Calculated properties

With r2SCAN, we obtain for LaCu6Al5 (Fddd) an E_f of -0.41 eV atom⁻¹.
Calculations on La3Zn2Ge4 (C2/m) with r2SCAN yield an E_f of -0.81 eV atom⁻¹.
With r2SCAN+U+rVV10, we obtain for Tl2MoSCl5 (I4mm) an E_f of -1.00 eV atom⁻¹.
With r2SCAN, we obtain for MnNp3N6 (Cmc2_1) an E_f of -1.24 eV atom⁻¹.
With r2SCAN, we obtain for Hf5CoRu4 (P4/mmm) an E_f of -0.76 eV atom⁻¹.
Calculations on Y2Ge (Cmcm) with r2SCAN yield an E_f of -0.75 eV atom⁻¹.
Calculations on HgIn4SnS8 (R3m) with r2SCAN yield an E_f of -0.59 eV atom⁻¹.
With r2SCAN, we obtain for LaPd2Al2 (I4/mmm) an E_f of -0.83 eV atom⁻¹.
With r2SCAN, we obtain for BaCeTcN4 (P21/m) an E_f of -0.97 eV atom⁻¹.
Calculations on RhHf2N2 (I4/mmm) with r2SCAN yield an E_f of -1.64 eV atom⁻¹.
With r2SCAN, we obtain for Li2MgCdAs2 (P-4m2) an E_f of -0.74 eV atom⁻¹.
With r2SCAN, we obtain for Y2Pd2Zn3 (C2/m) an E_f of -0.68 eV atom⁻¹.